Computed values

* ordered W$_{0.5}$Mo$_{0.5}$S$_{2}$ (P$\bar{6}$m2, no. 187), uniaxially strained by -2% along [11$\bar{2}$0]: PET-OMAD-S+D3(BJ) (machine-learned potential) lowest ω$_{opt}$(Γ) (< 0 if imaginary) 35.16 cm^-1
* InN, ε$_{biax}$ = +0.75% in the (10$\bar{1}$0) plane: GFN1-xTB (tight binding) lowest ω$_{opt}$(Γ) (< 0 if imaginary) 68.28 cm^-1
* TiVMoN$_{3}$ (P3m1, no. 156): PET-OMAD-S (machine-learned potential) lowest ω$_{opt}$(Γ) (< 0 if imaginary) 127.8 cm^-1
* NaO$_{4}$I (I4$_{1}$/a, no. 88), uniaxially strained by +2.4% along [110]: CHGNet 0.3.0 (machine-learned potential) lowest ω$_{opt}$(Γ) (< 0 if imaginary) 82.71 cm^-1
* GaS, sheet, +1% uniaxial strain in its plane, at right angles to a shortest lattice vector, other dimensions held: PET-MAD-S 1.6 (machine-learned potential) lowest ω$_{opt}$(Γ) (< 0 if imaginary) 69.03 cm^-1
* Co$_{3}$Pt$_{2}$Pd$_{2}$ (I4/mmm, no. 139): PET-OMat-S (machine-learned potential) lowest ω$_{opt}$(Γ) (< 0 if imaginary) 56.89 cm^-1
* hexagonal close-packed Pd: LDA lowest ω$_{opt}$(Γ) (< 0 if imaginary) 75.89 cm^-1
* InAlO3 (Cm): PBEsol lowest ω$_{opt}$(Γ) (< 0 if imaginary) 97.55 cm^-1
* In$_{2}$GaB$_{3}$N$_{6}$ (Cm, no. 8): PET-MAD-S 1.6 (machine-learned potential) lowest ω$_{opt}$(Γ) (< 0 if imaginary) 95.13 cm^-1
* AlOCl (Pmmn), +2% uniaxial strain along [100]: PBE+D3(BJ) lowest ω$_{opt}$(Γ) (< 0 if imaginary) 120.6 cm^-1
* PtNi$_{3}$Ge$_{2}$Si$_{2}$ (P4mm, no. 99): SevenNet-l3i5 (machine-learned potential) lowest ω$_{opt}$(Γ) (< 0 if imaginary) 53.60 cm^-1
* wurtzite AlN (P63mc), -0.75% biaxial strain in the (0001) plane: PBEsol lowest ω$_{opt}$(Γ) (< 0 if imaginary) 231.3 cm^-1, ε$_{∞}$ (isotropic average) 4.565 [lab value: unstrained AlN (P63mc): electronic permittivity = 4.6]
* cubic lithium strontium indium telluride Li3SrInTe4 (P-43m): SevenNet-0+D3(BJ) (machine-learned potential) lowest ω$_{opt}$(Γ) (< 0 if imaginary) 38.26 cm^-1
* NaLiAs$_{2}$F$_{12}$ (R$\bar{3}$m, no. 166): PET-MAD-S 1.6 (machine-learned potential) lowest ω$_{opt}$(Γ) (< 0 if imaginary) -53.75 cm^-1
* YH$_{2}$Cl (P6/mmm, no. 191): PET-OMAD-S (machine-learned potential) lowest ω$_{opt}$(Γ) (< 0 if imaginary) 27.46 cm^-1
* Cu7Ga (P2/m): GFN1-xTB (tight binding) (remark: doubtful: it relaxed to a cell whose proportions differ from the given one's by over 8%) lowest ω$_{opt}$(Γ) (< 0 if imaginary) -40.22 cm^-1
* HgZn3S4 (P-4m2), +2.4% biaxial strain in the (001) plane, other dimensions held: PBEsol lowest ω$_{opt}$(Γ) (< 0 if imaginary) 36.12 cm^-1
* IrCo$_{3}$Si$_{4}$ (R3, no. 146), uniaxial [0001] strain of +2%, laterally clamped: GFN1-xTB (tight binding) lowest ω$_{opt}$(Γ) (< 0 if imaginary) 110.6 cm^-1
* K$_{2}$TaNbO$_{6}$ (Amm2, no. 38), ε$_{biax}$ = +1.5% in the (001) plane, all other strains zero: PBEsol lowest ω$_{opt}$(Γ) (< 0 if imaginary) -216.1 cm^-1, ε$_{∞}$ (isotropic average) 5.878, direction-averaged n(0) 2.425 [lab value: KTa0.5Nb0.5O3 (alloy): refractive index = 2.275 (film, at 488 nm)]
* SnF$_{2}$Br$_{2}$ (Cmmm, no. 65), ε$_{biax}$ = +2.4% in the (010) plane, all other strains zero: r2SCAN+D3(BJ) lowest ω$_{opt}$(Γ) (< 0 if imaginary) 51.81 cm^-1
* trigonal Te (P3$_{1}$21, no. 152), ε$_{biax}$ = +1.5% in the (0001) plane: PBEsol+D3 lowest ω$_{opt}$(Γ) (< 0 if imaginary) 65.86 cm^-1
* ordered W$_{0.75}$Mo$_{0.25}$S$_{2}$ (P$\bar{6}$m2, no. 187), ε$_{biax}$ = -2.25% in the (0001) plane, all other strains zero: PBE+D3(BJ) lowest ω$_{opt}$(Γ) (< 0 if imaginary) 22.82 cm^-1, ε$_{∞}$ (isotropic average) 11.98
* AlBNP (P$\bar{6}$m2, no. 187), [1$\bar{1}$00], [11$\bar{2}$0] shear strain component = +4.5%: PBE+D3(BJ) lowest ω$_{opt}$(Γ) (< 0 if imaginary) 49.33 cm^-1
* PbSnSe$_{2}$ (R$\bar{3}$m, no. 166): LDA lowest ω$_{opt}$(Γ) (< 0 if imaginary) 44.46 cm^-1
* Zn2GaAl3O8 (Cm): MACE-MPA-0+D3(BJ) (machine-learned potential) lowest ω$_{opt}$(Γ) (< 0 if imaginary) 108.0 cm^-1
* PtPdSi (F$\bar{4}$3m, no. 216): r2SCAN lowest ω$_{opt}$(Γ) (< 0 if imaginary) 178.8 cm^-1
* Re$_{2}$NiSn (Ama2, no. 40): PET-OMat-S (machine-learned potential) lowest ω$_{opt}$(Γ) (< 0 if imaginary) 46.70 cm^-1
* wurtzite GaAs (P63mc), at 0.5 GPa: bond-order (force field) lowest ω$_{opt}$(Γ) (< 0 if imaginary) 93.41 cm^-1
* GeHfO3 (Amm2): PBE lowest ω$_{opt}$(Γ) (< 0 if imaginary) -215.0 cm^-1
* CsPt$_{2}$S$_{3}$ (R$\bar{3}$m, no. 166): MACE-MPA-0 (machine-learned potential) lowest ω$_{opt}$(Γ) (< 0 if imaginary) 42.92 cm^-1
* TiSiO$_{4}$ (Cmmm, no. 65): SevenNet-l3i5 (machine-learned potential) lowest ω$_{opt}$(Γ) (< 0 if imaginary) 143.0 cm^-1
* wurtzite CdO: PET-OMAD-S (machine-learned potential) lowest ω$_{opt}$(Γ) (< 0 if imaginary) 48.16 cm^-1